First-principles data

Q: What does DFT (PBE) give for Sc2In2AlN5 in R3m?
A: The calculated smallest direct gap is 1.596 eV.

Q: What does DFT (PBE) give for MgLa2O4 in I4/mmm ((001) biaxial strain, ε∥ = +1.6%, ε⊥ = 0)?
A: The calculated smallest direct gap is 2.746 eV.